DFT results

| formula | space group | lab value | method | remark | result |
|---|---|---|---|---|---|
| KFePdF6 | P42/mmc | - | r2SCAN+U | - | max. atomic moment 4.00 μ_B; Js 0.00 T; FM stabilisation energy against the most favourable competing order -94 meV per magnetic atom |
| ordered Mg0.5Zn0.5Te0.5Se0.5 | R3m | - | r2SCAN+rVV10 | - | net magnetization 0.00 Bohr magnetons per atom |
| NaCu4Te4 | P-6m2 | - | DFT (r2SCAN) | - | volume per atom 24.6 Å³ per atom |
| PbN2S2 | P212121 | - | r2SCAN+rVV10 | - | net magnetization 0.00 Bohr magnetons per atom |
| ErZnF5 | Immm | - | DFT-PBEsol | 4f levels left out | computed direct band gap 4.85 eV |
| Cs3Y2Sb3 | Pmmn | - | DFT (r2SCAN) | - | E_form -0.86 eV atom⁻¹ |
| Lu(BF4)F2 | I-4 | - | hybrid DFT (HSE06) | - | computed E_gap 10.16 eV |
| ordered Cs0.5Rb0.5Te | P4/mmm | - | hybrid DFT (HSE06) | - | computed direct band gap 0.97 eV |
| RhTeCl | P63mc | - | r2SCAN+rVV10 | - | E_form -0.70 eV atom⁻¹ |
| ZrGeSb | P4/nmm | - | DFT (r2SCAN) | - | E_form -0.65 eV atom⁻¹ |
| AgNiF3 | Pnma | - | r2SCAN+U | - | E_form -1.87 eV atom⁻¹ |
| NaCdCrF5 | Pmmm | - | r2SCAN+U | - | E_form -2.53 eV atom⁻¹ |
| CsRbTeO3 | P-3m1 | - | r2SCAN+rVV10 | - | computed E_gap 3.78 eV |
| NaNbO3 | Im-3 | NaNbO3 (lueshite, Pbcm): density 4.44 g/cm³ | DFT (r2SCAN) | - | density ρ 4.61 g/cc; decomposition energy (negative if stable) 11 meV atom⁻¹; cohesive energy 5.94 eV atom⁻¹ |
| ZrAu2Zn | Fm-3m | - | DFT-PBE | - | E_form -0.49 eV atom⁻¹ |
| LiTlCl2 | I4/mcm | - | DFT (r2SCAN) | - | density ρ 4.86 g/cc; decomposition energy (negative if stable) 30 meV atom⁻¹; cohesive energy 3.16 eV atom⁻¹ |
| K4Nb2Mo3O16 | Fmm2 | - | DFT (r2SCAN) | - | volume per atom 13.0 Å³ per atom |
| Cs2PtH6 | Fm-3m | - | hybrid DFT (HSE06) | - | computed E_gap 4.89 eV |
| UCuPN | P4/nmm | - | DFT (r2SCAN) | - | volume per atom 14.4 Å³ per atom |
| Fe2OBr4 | C2/m | - | r2SCAN+U+rVV10 | - | density ρ 4.07 g/cc |
| Ni2Mn5O12 | C2/m | - | DFT-PBE | - | E_form -1.46 eV atom⁻¹ |
| BaAlH3 | Cmcm | - | DFT (r2SCAN) | - | density ρ 3.25 g/cc; decomposition energy (negative if stable) 74 meV atom⁻¹; cohesive energy 2.95 eV atom⁻¹ |
| CsAuO | I4/mmm | - | DFT-PBE | - | computed direct band gap 1.35 eV |
| HfNbBe2B2 | P63/mmc | - | DFT (r2SCAN) | - | volume per atom 10.6 Å³ per atom |